compound & space group & case & functional & strain normal to the (0001) plane [%] \\
\hline
Mg$_{2}$ScNi$_{9}$ & R-3m & +2% equibiaxial strain in (0001) & DFT (r2SCAN) & -1.254 \\